Calculated properties

With LDA, we obtain for anatase TiO2 with 1 Te for Ti in 8 formula units (stress-free, space group P-42m, the ideal anatase cell's axes a ≤ b) (remark: not checked against measurements) a unit-cell edge length a of 3.789 Å, a b-axis lattice constant of 3.789 Å, a c-axis lattice constant of 9.654 Å and a V per formula unit of 34.64 Å³. With HSE06 on r2SCAN geometries, we obtain for an In atom (neighbours O at 2.01, 2.11, 2.13 and 2.22 Å; nearest metal In at 3.15 Å; 2.02 Å from the defect) at an O vacancy (charge +1; the missing O was bonded to 2 In and 1 Zn; nearest metals Zn at 2.0 Å, In at 2.0 Å, In at 2.0 Å, In at 3.6 Å and Zn at 3.6 Å) in amorphous In-Zn-O with In:Zn = 2:1 (remark: not checked against measurements; a learned potential made the glass; the structure isn't a minimum in HSE06; it may ionize in a larger cell; this method's Ga and In couplings were 30 to 70% too small in two measured radicals; the isotropic part lacks core polarization; this form is never the stable one in HSE06) an a_iso(¹¹⁵In) of 170 MHz, a ¹¹⁵In hyperfine coupling tensor principal component (smallest in magnitude) of 154 MHz, a principal ¹¹⁵In hyperfine coupling constant of intermediate magnitude of 156 MHz and a ¹¹⁵In A-tensor principal value (largest by absolute value) of 200 MHz. With ωB97M-V without VV10//ωB97X-D3(BJ), we obtain for gaseous In(OAc)3 (name: tris(acetato)indium) (remark: not checked against measurements) an electronic contribution to the mean static polarizability of 17.7 Å³. With RPBE//rev-vdW-DF2, we obtain for the titanium silicide Ti3Si (space group P42/n) (remark: not checked against measurements) a ΔG_f(200 °C), harmonic approximation of -0.485 eV/atom, a ΔG_f(300 °C), harmonic approximation of -0.483 eV/atom and a ΔG_f(400 °C), harmonic approximation of -0.482 eV/atom. With LDA, we obtain for wurtzite AlN with 16.7% Ca and 16.7% Si on the cation sublattice ((0001) monodomain film, in-plane biaxial strain +2%, a single quasi-random Al32Ca8Si8N48 configuration) (remark: the same calculation in r2SCAN+rVV10 missed its lab check) a clamped-film piezoelectric coefficient d33,f along the film normal of 6.78 pm/V. With ωB97M-V//ωB97X-D3(BJ), we obtain for gaseous Zr(NMe2)(OH)2⁺ (cation of: (dimethylamido)dihydroxozirconium) a 2S+1 (ground state) of 1. With CCSD(T)//ωB97X-D3(BJ), we obtain for the reaction NbF3(g) + e⁻ → NbF2⁺(g) + F(g) + 2e⁻ (remark: not checked against measurements; a ground state's spin is unsure) a thermochemical reaction threshold ΔE(0 K) of 13.82 eV. With LAK ΔSCF on r2SCAN geometries, we obtain for an O atom (neighbours Ga at 1.89 Å (which has 4 O), In at 2.07 Å (4 O), In at 2.13 Å (5 O); 2.08 Å from the defect) at an O vacancy holding one H (charge +1; as H on metal; the missing O was bonded to 3 In and 1 Ga; nearest metals In at 2.1 Å, Ga at 2.1 Å, In at 2.4 Å, In at 2.6 Å and In at 3.3 Å) in amorphous In-Ga oxide (In:Ga = 2:1) (remark: not checked against measurements; a learned potential made the glass; without the cell's charged background, about 0.2 eV higher per unit of positive charge) an E_B(O 1s) − ⟨E_B(O 1s, defect-free film)⟩ of 0.40 eV. With r2SCAN with HSE06 band edges, we obtain for Er_Ti in rutile titanium dioxide (remark: this method missed its lab check) a maximum stable charge state of 1 e and a lowest stable defect charge state of -1 e. With RPBE on rescaled r2SCAN geometries, we obtain for F_i diffusion in titanium aluminum nitride TiAlN2 (space group I41/amd) (at the energy minimum F displaces one N atom and sits on its lattice site) (remark: not checked against measurements; reaching this path from the most stable site may cost more) a classical energy barrier to three-dimensional migration (no ZPE) of 1.11 eV and a migration energy E_m for three-dimensional diffusion including r2SCAN ZPE of 1.13 eV. With LAK on r2SCAN geometries, we obtain for an O atom (neighbours Ga at 1.80 Å (which has 4 O), In at 2.12 Å (6 O), In at 2.16 Å (5 O); 5.28 Å from the defect) at an O vacancy holding one H (charge 0; as H on metal; the missing O was bonded to 2 In and 2 Ga; nearest metals Ga at 2.0 Å, In at 2.3 Å, Ga at 2.4 Å, In at 2.4 Å and Ga at 3.4 Å) in amorphous In-Ga-O with In:Ga = 3:1 (remark: a learned potential made the glass; it may ionize in a larger cell; this form is never the stable one in HSE06) a s-orbital spin population in the atom's PAW sphere of 0.006 electrons and a spin-up minus spin-down p occupancy of the atom's PAW sphere of 0.052 electrons. Calculations on the reaction CHCCH* → CHC* + CH* on Si-terminated CoSi2(111) with RPBE//rev-vdW-DF2 yield a reaction barrier measured from the adsorbed reactant of 1.36 eV. Calculations on a freestanding (011)-oriented ZrO2 thin film 8 cation layers thick, cut from the ferroelectric orthorhombic Pca2_1 phase (polar direction c, strained +3% along both in-plane directions, no surface passivation, sides designated by the polarization of the bulk-truncated slab) with r2SCAN+rVV10 (remark: not checked against measurements; the film left that phase as it relaxed, and what it became depends on the search) yield a mean cation–anion bond length in cation layer 7 (numbered from the positively polarized face) of 2.145 Å and a mean cation–anion bond length in cation layer 8 (numbered from the positively polarized face) of 2.124 Å. With optB88-vdW on rev-vdW-DF2 geometries, we obtain for an ordered monolayer of the thiol C12H10S (R-SH → RS* + ½ H2, R = biphenyl-4-yl) on (110) face of bare tungsten (remark: this kind of calculation missed its lab check) a most stable coverage by energy per molecule (among 3.54, 4.04 and 4.72) of 3.54 molecules/nm². With ωB97X-D3(BJ), we obtain for gaseous IrOF2⁺ (singlet, cation of: difluorooxoiridium) a vibrational wavenumber in the harmonic approximation (mode 1 out of 6, lowest first) of 162 1/cm, a vibrational wavenumber in the harmonic approximation (mode 2 out of 6, lowest first) of 187 1/cm, a vibrational wavenumber in the harmonic approximation (mode 3 out of 6, lowest first) of 216 1/cm, a vibrational wavenumber in the harmonic approximation (mode 4 out of 6, lowest first) of 743 1/cm, a vibrational wavenumber in the harmonic approximation (mode 5 out of 6, lowest first) of 781 1/cm and a vibrational wavenumber in the harmonic approximation (mode 6 out of 6, lowest first) of 1214 1/cm. With rev-vdW-DF2, we obtain for the reaction cyclo[CH2CH2CHCHCH]* → CpH* + H* on Mo/N-terminated β-Mo2N(001) a length of the breaking C-H bond in the transition state of 1.60 Å, a magnitude of the imaginary frequency at the transition state in the rigid-slab approximation of 918 1/cm, a net adsorbate charge at the transition state from Bader analysis of -0.99 e and a ZPE difference between transition state and initial state of -0.13 eV.